Simulation summary

crystal & case & theory & remark & ε(0/+) − E$_v$ [eV] & E$_c$ − ε(0/+) [eV] \\
\hline
monoclinic HfO$_2$ & point defect $\mathrm{La_{Hf}}$, net spin 2 μB at charge +1 and 1 μB at charge 0 & HSE06 & the same atoms are lower as another defect; the host itself traps this carrier about as well & 0.37 & 5.35 \\